| formula | symmetry | functional | remark | computed bandgap [eV] |
|---|---|---|---|---|
| hexagonal BaAuO2 | P63/mmc | r2SCAN | doubtful: a missing or small moment may come from starting with too little spin, or none | 0.00 |